First-principles data

| Compound | System | Method | Remark | Result |
|---|---|---|---|---|
| O in place of one Al atom in the top plane of the Al(111) surface | O relaxes off the site | r2SCAN+rVV10 on rescaled rev-vdW-DF2 geometries | the same calculation in rev-vdW-DF2 missed its lab check on pure metals; metastable, as the impurity lies lower away from the site | substitutional formation energy E_f (μ_O from gaseous H₂O minus H₂, μ_Al from bulk solid Al) -0.93 eV; impurity segregation energy, E(this site) − E(same site type 4.7 Å deep) -0.43 eV |
| non-crystalline InGaZnO₄ | Zn atom (neighbours O at 1.96, 2.01 and 2.10 Å; nearest metal Ga at 2.71 Å; 1.61 Å from the defect) at an O vacancy (charge +1; the missing O was bonded to 1 In, 1 Ga and 2 Zn; nearest metals Zn at 1.6 Å, Ga at 1.9 Å, Zn at 2.3 Å, In at 3.0 Å and Ga at 3.2 Å) | HSE06 on r2SCAN geometries | not checked against measurements; a learned potential made the glass; the structure isn't a minimum in HSE06; the isotropic part lacks core polarization; this form is never the stable one in HSE06 | isotropic HFCC of ⁶⁷Zn 275 MHz; ⁶⁷Zn hyperfine principal value (smallest in magnitude) 265 MHz; intermediate-magnitude ⁶⁷Zn A-tensor principal component 267 MHz; ⁶⁷Zn hyperfine tensor eigenvalue of greatest magnitude 293 MHz |
| Sn-substituted perovskite BaTiO₃ (7 Sn on Ti sites per 8 formula units) | one quasi-random cell, stress-free, space group Pm-3m, pseudocubic axes a ≤ b ≤ c, single domain at 0 K and fixed strain | GGA-PBEsol | the same calculation in r2SCAN+rVV10 missed its lab check; its symmetry isn't settled | orientationally averaged static dielectric constant 28.2; static κ along the a axis 28.2; ε_b(0) 28.2; static dielectric tensor component ε_cc 28.2 |
| clean TiN(100) | RuO4 adsorbed on a full inhibitor layer of thiophene (bound by thiophene → C4H3S* + ½ H2; 3.9 per nm²), 1.78 nm² surface unit cell, gas-phase pressure of 10 Pa | transition-state theory on r2SCAN+rVV10 | not checked against measurements; its electronic state is in doubt; with estimated vibrations | log10 of the equilibrium fractional coverage by the intact molecule at 250 °C, ignoring reactions 0.0 |
| Gd,Ta-codoped polar orthorhombic ZrO₂ (Pca2₁) with 3.12% Gd and 3.12% Ta on the cation sites | zero stress, single Zr₃₀GdTaO₆₄ SQS cell, homogeneous polarization switching with polar and spacer layers interchanged | GGA-PBEsol | the same calculation in r2SCAN+rVV10 missed its lab check; another path to the same state is lower; real films switch at far lower fields | E_c,int from the path's maximum slope, forward direction 14.8 MV/cm; backward intrinsic coercive field (maximum-slope estimate from the switching path) 14.7 MV/cm |
| HNMe2 adsorbed on bare α-Al2O3(0001) | non-dissociative adsorption, θ = 0.73 nm⁻² | rev-vdW-DF2//r2SCAN+rVV10 | - | adsorption energy, defined as E(adsorbate/surface) − E(surface) − E(free adsorbate) -2.02 eV |
| C54 TiSi2(001) / about 10 Å of melt-quenched TiN / C54 TiSi2(001) junction | the lowest in energy of 3 small samples, listed from the bottom up, close-packed rows parallel, with a the shortest axis and c the longest | r²SCAN | this method missed its lab check; a learned potential made the glass; the parted faces rebuild | relaxed separation work at the cut weakest under rigid separation 2.16 J/m^2 |
| the reaction Ti(N(CH3)2)* → Ti(CH3NCH2)* + H* on Si/Ti-terminated Ti5Si3(0001) | - | rev-vdW-DF2 | this method missed its lab check; the program warned about an electronic state | E_TS − E_IS, with the adsorbed reactant as initial state 0.01 eV |
| ethylenediamine adsorbed on α-cristobalite SiO2(101) with 4.9 single silanols per nm² | non-dissociative adsorption, θ = 0.61 nm⁻² | HSE06-D3//r2SCAN+rVV10 | the same calculation in r2SCAN+rVV10 missed its lab check | adsorption energy, defined as E(adsorbate/surface) − E(surface) − E(free adsorbate) -1.13 eV |
| F-terminated Si(110) with one F per top-layer Si atom | etch step (*Si)SiF3 + F(g) → *Si• + SiF4(g) (F• breaking the last Si-Si back bond; once the site has reacted with 2 F2), lateral cell area of 1.25 nm² | RPBE//r2SCAN+rVV10 | r2SCAN+rVV10 missed its lab check on barriers; no saddle was found; semilocal DFT tends to lower or remove radicals' barriers | overall activation barrier including product desorption (maximum energy increase from any state to a subsequent one) 0.00 eV |
| bare Ru(0001) | reaction [CO2]H* + RuO4 → [CO2]ORuO2(OH)* at a full inhibitor layer of HCOOH (bound by HCOOH → CHO2* + ½ H2; 7.6 per nm²), 1.57 nm² cell, gas at 10 Pa | transition-state theory on r2SCAN+rVV10 | not checked against measurements; with estimated vibrations | Arrhenius activation energy of the reaction from the adsorbed state at 250 °C 1.06 eV; log10 of the attempt frequency for reaction from the adsorbed state in s⁻¹ at 250 °C 13.2; lg(k/s⁻¹) for the reaction starting from the adsorbed state, 250 °C 3.0; log10(k_−1/s⁻¹) for the reverse step at 250 °C -3.5; lg of the reactive collision probability at the surface at 250 °C -0.1 |
| C at the Σ5 (001) twist grain boundary in fcc Rh | interstitial, 2.77 solute atoms per nm² | r2SCAN + Landauer transport | this method missed its lab check on pure metals' clean boundaries; may not be converged | excess specific resistance relative to the clean boundary 0.057 fΩ m²; resistance-area product 0.455 fΩ m²; mean reflection coefficient for electrons 52.0 %; Landauer conductance per unit area 1.142 ×10¹⁵ S/m² |
| gas-phase dissociative electron attachment e⁻ + Ru(allyl)2(CO)2 → Ru(allyl)(CO)2 + allyl⁻ | - | PBE0-D3(BJ)//ωB97X-D3(BJ) | not checked against measurements | thermodynamic energy threshold E_thr at 0 K 1.88 eV |
| clean Cu(100) surface after uptake of 7.9 I atoms/nm² | removal of one surface atom as CuI2(g), lateral cell area of 1.01 nm² | RPBE//r2SCAN+rVV10 | not checked against measurements; a rebuilt layer, which a real surface needn't reach; an upper bound | energy required for removal at the least strongly held site found, any ligands being taken from the surface 0.60 eV |
| AlCl3 adsorbed on hydroxylated bixbyite Y2O3(111), with 3.1 bridging OH per nm² | coverage 0.52 per nm², intact | rev-vdW-DF2//r2SCAN+rVV10 | not checked against measurements; counts from the monomer, though the vapour can be largely dimers | adsorption energy, defined as E(adsorbate/surface) − E(surface) − E(free adsorbate) -3.69 eV |
| the gas-phase reaction AlH2(CH3O) → AlH3 + HCHO | - | transition-state theory on PBE0-D3(BJ) with Lindemann falloff | the same calculation in ωB97M-V missed its lab check on main-group rates; the saddle lies below the separated products | log10 of the pressure-dependent rate constant in s⁻¹ at 300 °C and 100 Pa of N₂ -5.0 |